Simulation summary

compound	system	functional	remark	highest harmonic wavenumber of H [cm-1]	Bader charge of H [e]
interstitial H in amorphous In-Ge oxide (In:Ge = 5:1)	charge -1, with H bonded to In at 1.71 Å, and 2.30 Å from the nearest O	r2SCAN	a learned potential made the glass; this method's wavenumbers just missed their lab check	1832	-0.32
V_OH defect (one H inside an O vacancy) in a-In-Sn-Zn-O with In:Sn:Zn = 4:1:1	charge -1, with H bonded to In at 1.80 Å, Zn at 2.04 Å, In at 2.30 Å, and 2.39 Å from the nearest O	r2SCAN	a learned potential made the glass; this method's wavenumbers just missed their lab check	1558	-0.45